| Crystal | Space group | measured | Theory | net magnetization [Bohr magnetons per atom] |
|---|---|---|---|---|
| Cs2NaIrI6 | Fm-3m | - | r2SCAN+rVV10 | 0.00 |
| Rb3MnO4 | Cmc21 | - | DFT (PBE) | 0.00 |
| Li4LaTe3 | R-3m | - | DFT (PBE) | 0.00 |
| BaCrAs | P4/nmm | - | r2SCAN+rVV10 | 0.00 |
| MgAg₃Al₂ intermetallic | Immm | - | DFT (r2SCAN) | 0.00 |
| SrTiGeO₅ | C2/c | - | DFT (r2SCAN) | 0.00 |
| ScZr2Si3 | P21/m | - | DFT (PBE) | 0.00 |
| Li2CoO2 | I-4m2 | - | r2SCAN+rVV10 | 0.30 |
| Mn₂PtAl₂ intermetallic | C2/m | - | r2SCAN+rVV10 | 0.00 |
| Al₂B₂C | P6₃/mmc | - | DFT (r2SCAN) | 0.00 |
| PdTl₅Pb₂ intermetallic | I4/m | - | DFT (r2SCAN) | 0.00 |
| indium(I) tetraiodoindate(III) (InI₂) | Pnna | - | r2SCAN+rVV10 | 0.00 |
| strontium silicide (Sr₅Si₃) | I4/mcm | - | DFT (r2SCAN) | 0.00 |
| silver lanthanum copper selenide (AgLa₂CuSe₄) | P2₁ | - | DFT (r2SCAN) | 0.00 |
| scandium niobium cobalt antimonide (ScNbCo₂Sb₂) | Cm | - | DFT (PBE) | 0.00 |
| BaZnOS | Cmcm | - | hybrid DFT (HSE06) | 0.00 |
| zinc metavanadate (ZnV₂O₆) | C2 | - | DFT (r2SCAN) | 0.00 |
| manganese chromium fluoride (MnCrF₅) | C2/c | - | DFT (r2SCAN) | 0.00 |
| niobium hydride (Nb₄H₅) | P-43m | - | DFT (r2SCAN) | 0.00 |
| RbBaBi intermetallic | P-62m | - | r2SCAN+rVV10 | 0.00 |
| yttrium rhodium germanide (Y₂Rh₃Ge) | R-3m | - | DFT (r2SCAN) | 0.00 |
| weberite-type Na₂NiInF₇ | Pnma | Na2NiInF7 (Imma): saturation moment per atom 0.00245 μB (spontaneous moment, extrapolated to 0 K, magnetisation) | r2SCAN+U | 0.00 |
| cesium barium niobium oxide (CsBaNbO₄) | Cmcm | - | DFT (PBE) | 0.00 |
| Rb₂B₂S₃O₁₃ | C2 | - | DFT (r2SCAN) | 0.00 |